Compound, Space group, Method, Remark, Formation energy referenced to the Cmmm phases of RuMo3Si8 and RuIr3Si8 [meV/atom]
IrMo2RuSi8, Cmmm, DFT-PBE, doubtful: it includes the strain energy of another functional's geometry, 27.72